Computed values

Task: estimate the DFT-r2SCAN result for K2NaAuF6 (Fm-3m) (remark: doubtful: a missing or small moment may come from starting with too little spin, or none).
Answer: ΔH_f -2.2 eV atom⁻¹

Task: estimate the DFT-PBEsol result for NaInBr4 (I-4).
Answer: ΔH_f -1.2 eV atom⁻¹

Q: What does r2SCAN+rVV10 give for TiPt2Se4Te2 (P-3m1) (-1% [11-20] uniaxial strain)?
A: The electronic DOS in a window of about ±0.2 eV centered on the Fermi energy is 0.292 states/eV per atom, the near-E_F spin polarization is 63.66 % and the maximum local spin moment is 0.293 μB.

Task: estimate the GW (G₀W₀@HSE06) result for B2NP (R3m) (+4.5% biaxial strain in the (10-10) plane).
Answer: calculated minimum direct band gap 1.934 eV

Task: estimate the PET-MAD-S 1.6 (machine-learned potential) result for ScCuPb (F-43m).
Answer: lowest Γ-point phonon frequency excluding acoustic modes (imaginary reported as negative) 157.6 cm-1

Task: estimate the DFT-HSE06 result for LaNiPtGa (R3m).
Answer: atomic volume 20 Å³/atom

Task: estimate the DFT-r2SCAN result for Sr2CaMg6Sb6 (P-31m).
Answer: conduction-band effective mass 0.31 m₀

Q: What does r2SCAN-L give for CaZnGe (P4/nmm)?
A: The ΔH_f is -0.5 eV atom⁻¹.

Task: estimate the LAK result for TaIrRhZn (I-4m2) (+0.75% [001] uniaxial strain).
Answer: calculated band gap 0.0 eV

Task: estimate the DFT-r2SCAN result for InMnVBr6 (P312).
Answer: stiffness matrix element C13 11.81 GPa, stiffness matrix element C33 22.08 GPa, stiffness matrix element C44 11.07 GPa, maximum local spin moment 4.540 μB, Poisson's ratio (Voigt–Reuss–Hill average) 0.269 and longitudinal sound speed in the polycrystalline material 2.849 km/s

Task: estimate the PET-MAD-S 1.6 (machine-learned potential) result for Fr4Na4Te3Se (I4mm) (+3% [110] uniaxial strain).
Answer: atomic volume 40 Å³/atom

Task: estimate the DFT-r2SCAN result for K2WOCl5 (I4mm) (lattice fixed to that of Rb2WOCl5) (remark: without LO-TO splitting).
Answer: highest optical phonon frequency at Γ 971 cm-1

Q: What does PET-MAD-S 1.6 (machine-learned potential) give for FrRb3TeSe (I212121)?
A: The ΔH_f is -1.2 eV atom⁻¹.

Q: What does HSEsol give for CdSnSiO5 (C2/c)?
A: The calculated minimum direct band gap is 4.119 eV.

Q: What does DFT-PBEsol give for BeZnSe2 (Pmn2_1)?
A: The ΔH_f is -0.7 eV atom⁻¹.

Q: What does DFT-r2SCAN give for Ta2CrRu (Fm-3m) (on the lattice of Ta2WRu)?
A: The calculated band gap is 0.0 eV.

Task: estimate the M05 result for SiGe (P-3m1) (-0.75% biaxial strain in the (0001) plane).
Answer: calculated band gap 1.7 eV
Measurements on Si0.5Ge0.5 (alloy, amorphous) find an optical gap of 1.43 eV (film, hydrogenated a-Si,Ge:H, about 50 at.% Ge, magnetron sputtered, Tauc plot).

Q: What does SCAN give for Al7P2As3Bi2 (R3m) (remark: doubtful: it includes the strain energy of another functional's geometry)?
A: The ΔH_f is -0.4 eV atom⁻¹.

Q: What does PET-OMat-S (machine-learned potential) give for Be3MgSeTe3 (R3m) (-0.8% [0001] uniaxial strain)?
A: The lowest Γ-point phonon frequency excluding acoustic modes (imaginary reported as negative) is 36.53 cm-1.

Task: estimate the DFT-HSE06 result for BeCN2 (I-4m2) (under 2.5 GPa).
Answer: (V − V_0)/V_0 -2.095 %

Task: estimate the DFT-HSE06 result for Ba2LaAgF8 (I4/mmm).
Answer: calculated minimum direct band gap 5.590 eV

Task: estimate the DFT-r2SCAN result for SrCdO2 (P3_121) (remark: without LO-TO splitting).
Answer: highest optical phonon frequency at Γ 538 cm-1

Task: estimate the DFT-HSE06 result for TaRuCoZn (F-43m) (remark: doubtful).
Answer: calculated band gap 0.2 eV

Task: estimate the vdW-DF2 result for TaPd2Ni (P4/mmm) (-2.4% biaxial strain in the (001) plane) (remark: without LO-TO splitting).
Answer: highest optical phonon frequency at Γ 214 cm-1